HfNb2N3 in I4/mmm, -1% uniaxial strain along [001] | PET-MAD-S 1.6 (machine-learned potential) | E_strained − E_unstrained 1.411 meV/atom | uniaxial stress (tension positive) -4.035 GPa
SnGeSi2O8 in Pm, +2% biaxial strain in the (010) plane, other dimensions held | rigid-ion Morse (force field) | E_strained − E_unstrained 14.01 meV/atom | average of the two in-plane principal stresses (tension taken as positive) 11.19 GPa
CdZnSn2O6 in R3, rhombohedral, +1.12% shear strain between [1-100] and [0001] | DFT-PBE | E_strained − E_unstrained 0.108 meV/atom | shear component of the stress tensor 0.241 GPa
wurtzite ZnS, -0.75% biaxial strain in the (10-10) plane | PET-MAD-S 1.6 (machine-learned potential) | E_strained − E_unstrained 0.866 meV/atom | average of the two in-plane principal stresses (tension taken as positive) -0.983 GPa
Ca2FeO3Cl, nanosheet, -1% biaxial strain in its plane | SevenNet-0 (machine-learned potential) | E_strained − E_unstrained 1.821 meV/atom | avg. in-plane σ_2D (tension > 0) -2.772 N/m
rhombohedral BaTiO3, -1% biaxial strain in the (0001) plane | PET-OMat-S (machine-learned potential) | E_strained − E_unstrained 2.392 meV/atom | average of the two in-plane principal stresses (tension taken as positive) -2.901 GPa
TaNbMoSi6 in P2, +2% uniaxial strain along [001], other dimensions held | PET-MAD-S 1.6 (machine-learned potential) | E_strained − E_unstrained 5.938 meV/atom | uniaxial stress (tension positive) 6.671 GPa
HfTiB2 in Pmc21, orthorhombic, -2% uniaxial strain along [100] | PET-MAD-S 1.6 (machine-learned potential) | E_strained − E_unstrained 6.309 meV/atom | uniaxial stress (tension positive) -8.619 GPa
Y2GeSiO7 in Cm, monoclinic, +1% biaxial strain in the (010) plane | SevenNet-l3i5 (machine-learned potential) | E_strained − E_unstrained 1.758 meV/atom | average of the two in-plane principal stresses (tension taken as positive) 2.019 GPa
InGa3P3As in Cm, -1% biaxial strain in the (001) plane | GFN1-xTB (tight binding) | E_strained − E_unstrained 1.679 meV/atom | average of the two in-plane principal stresses (tension taken as positive) -1.172 GPa
In3GaAl2N6 in P3m1, trigonal, -3% uniaxial strain along [0001], other dimensions held | MACE-MPA-0+D3(BJ) (machine-learned potential) | E_strained − E_unstrained 10.20 meV/atom | uniaxial stress (tension positive) -8.271 GPa
BaFe2P2O8 in P-1, +0.8% uniaxial strain along [010] | DFT-PBE (remark: doubtful: the cell's symmetry or starting geometry may have kept it from a lower structure) | E_strained − E_unstrained 1.797 meV/atom | uniaxial stress (tension positive) 1.817 GPa